Calculated properties

Within ωB97X-D3(BJ), the homogeneous gas reaction in which ZrH2Cl2 and AlH3 swap ligands to yield ZrH3Cl and AlH2Cl is found to have a newly formed Zr–H bond distance in product 1 of 1.84 Å, a Mayer bond index for the Zr-H bond formed in the first product of 0.96, a Zr Hirshfeld charge (first product) of 0.70 e, a distance between the newly bonded Al and Cl atoms in the second product of 2.10 Å, an Al–Cl Mayer bond order in the second product (new bond) of 1.18 and a charge on the aluminum centre in the second product by Hirshfeld partitioning of 0.52 e.